DFT results

Formula & Space group & Case & Method & Result \\
\hline
intermetallic Ir$_6$Cu$_6$Al$_{11}$Ga & P1 & near configuration & DFT-HSE06 & density of states within about 0.4 eV of the Fermi level 0.064 states/eV per atom \\
BaMnPtO$_6$ (barium manganese platinum oxide) & P312 & (11-20) face, 10.2 Å thin film & DFT-r2SCAN & theoretical band gap 0.3 eV \\